rhombohedral Cs₂SrTaO₃F₃ (R3m) by r²SCAN → volume 18 Å³ per atom
Li4Sr2CaGe2N6 (Cm), (131) surface by r²SCAN → surface energy 0.9 J/m²
tetragonal LuUO₄(112) surface (I4₁/amd) by r²SCAN → ionization potential 4.5 eV
Ba3SrGe2 (Pmc21), (010) surface by r²SCAN → work function 1.9 eV
TaZnGa2 (P4/mmm) by PBEsol → bulk modulus 139 GPa
monoclinic ScRhO₃ (P2₁/c), Mg_Sc by r²SCAN, against HSE06's band edges → defect's acceptor level, above the valence-band top 0.40 eV, defect's deepest level, from the nearer band edge 0.40 eV
trigonal NiTa₂O₆ (nickel tantalate) (P321) by r²SCAN+U → density 8.70 g/cm³, energy above competing phases -34 meV/atom
monoclinic Bi₄Se₅S (C2/m) by r²SCAN+rVV10 → density 7.08 g/cm³, cohesive energy 3.04 eV/atom
monoclinic Nb₉Ni₁₁Sn₁₁ (C2) by r²SCAN → density 8.06 g/cm³, energy above competing phases 9 meV/atom, cohesive energy 4.96 eV/atom, states at Fermi level 0.24 per eV per atom
orthorhombic Ba₂Ge₂BN (Ama2) by r²SCAN+rVV10 → elongation of the equilibrium shape 1.27, flatness of the equilibrium shape 4.21, share of the equilibrium shape on its main form of face 70 %, mean surface energy of the equilibrium shape 0.43 J/m², formation energy of a 5 nm particle -0.815 eV per atom, sphericity of the equilibrium shape 0.63
orthorhombic YPd(310) surface (Pnma) by r²SCAN → surface energy 1.2 J/m²
NbRu (P4/mmm) by r²SCAN → formation energy -0.2 eV per atom
tetragonal ZrFe₂Si₂ (I4/mmm), elements: metals by r²SCAN → energy of the cheapest swap of two unlike atoms 2.14 eV
tetragonal SrPb₂Cd₂S₃F₄ (P4̄m2) by r²SCAN → net magnetic moment 0.0 μB per atom
NiPSe (Pbcn) by r²SCAN+rVV10 → formation energy -0.4 eV per atom
HfRuIrIn (P63mc), (0001) surface by r²SCAN → surface energy 1.5 J/m²
tetragonal HgBe₄Te₅ (I4̄) by r²SCAN+rVV10 → density 5.95 g/cm³, energy above competing phases 19 meV/atom, cohesive energy 3.26 eV/atom
cubic RhPdIn₂(110) surface (Fm3̄m) by r²SCAN (remark: on (110), nearest to Rh) → barrier to splitting gaseous H2 in r2SCAN 0.15 eV
triclinic Ag₂Hg₄Ni₃F₃₀ (P1̄) by r²SCAN+rVV10 → formation energy -1.4 eV per atom
monoclinic BaTiW₂₉Al₄Ge₂B₃₂(001) surface (Cm), alt. termination by r²SCAN → surface energy 0.9 J/m²
orthorhombic Cs₂PdAu₂ (Cmce) by r²SCAN+rVV10 → shear modulus 17 GPa, Young's modulus 44 GPa
monoclinic Mo₃₆N₁₉ (Cm) by r²SCAN → formation energy -0.4 eV per atom
trigonal Pd₂CuAl₃ (P3̄m1) by r²SCAN → shear modulus 60 GPa, Young's modulus 161 GPa
Ca15Tc(O2)16 (I4/mmm) by HSE06 → theoretical band gap 3.1 eV
monoclinic Mg₁₁PtW₁₂O₄₈ (P2) by r²SCANh → formation energy -2.5 eV per atom
Na6Cu7O14 (C2/m), (100) surface by r²SCAN → work function 5.8 eV
orthorhombic NaLiCaBr₄ (Pnma) by r²SCAN → volume 29 Å³ per atom
rhombohedral (NH₄)₆Tl₃Mg₈OsF₂₇(0001) surface (R3̄) by r²SCAN (remark: may be polar) → surface energy 0.9 J/m²
monoclinic LiCu₄O₈ (C2/m) by r²SCAN → density 4.71 g/cm³, energy above competing phases 243 meV/atom, cohesive energy 3.58 eV/atom, states at Fermi level 0.07 per eV per atom
orthorhombic Ga₃AlN₄ (Cmc2₁) by r²SCAN+rVV10 → density 5.48 g/cm³, energy above competing phases 3 meV/atom, cohesive energy 4.95 eV/atom
monoclinic Mg₃Zn₅Mo₈O₃₁(O₂) (Pm) by HSEsol → theoretical band gap 4.7 eV
La6As2Te3Se (C2/m) by r²SCAN+rVV10 → elongation of the equilibrium shape 1.02, flatness of the equilibrium shape 1.03, mean surface energy of the equilibrium shape 0.69 J/m², formation energy of a 5 nm particle -1.759 eV per atom, sphericity of the equilibrium shape 0.81